Q: What does DFT-r2SCAN give for HfGa7 (#225)?
A: The unscreened plasma energy of the conduction electrons is 7.05 eV, the lowest-energy plasmon is 14.37 eV, the −Re(ε)/Im(ε) at a wavelength of 633 nm is 1.4, the αs (opaque sample) is 18 %, the visible transmittance T_vis at a film thickness of 10 nm is 13 % and the mean imaginary dielectric constant ε₂ due to interband transitions at wavelengths of 800 to 2500 nm is 99.